DFT results

compound	space group	functional	remark	energy of formation [eV per atom]
Ge1 Ir1 Pd1	P-62m	PBEsol+SOC	doubtful: it includes the strain energy of another functional's geometry	-0.3
AgCd2GaTe4	I-42m	LDA	-	-0.3
Co1 Cr1 Mn2 Ta2	C2/m	r2SCAN	-	0.0
Ag1 Al1 S4 Sn1	I-4	MACE-MPA-0+D3(BJ) (machine-learned potential)	-	-0.7
Mo1 Ni3	Pmmm	OFR2	-	0.0
ordered BiSeI0.5Br0.5	Pm	rVV10	-	-0.6
O8 Sc4 Si1	C2/m	PBEsol	-	-3.3
ordered Cd0.75Zn0.25Se	I-42m	WC	-	-0.6